formula  symmetry  method  remark  result
CuIn3Sb2Te2  P-4m2  r2SCAN + SOC  The undoped crystal's own electrons and holes change the coefficient by 10 μV/K or more up to 10¹⁹ per cm³ at 300 K, up to 10¹⁹ at 600 K and up to 10²⁰ at 900 K, and the second set's often at heavier doping and lower temperature too. Those values, of which some even have their sign reversed, hang on the gap, and on giving electrons and holes the same relaxation time. r2SCAN usually makes a gap too narrow  S_undoped(300 K) with DOS scattering -24 μV/K; S_undoped(600 K) with DOS scattering -11 μV/K; S_undoped(900 K) with DOS scattering -8 μV/K
CuAl2O4  Cm  r2SCAN  -  rms displacement of Cu along the a axis at 298 K 0.080 Å; rms displacement u_rms of Cu along [010] at T = 298 K 0.077 Å; u_rms of Cu along c at 298 K 0.072 Å; rms displacement of Al along the a axis at 298 K 0.061 Å; rms displacement u_rms of Al along [010] at T = 298 K 0.063 Å; u_rms of Al along c at 298 K 0.064 Å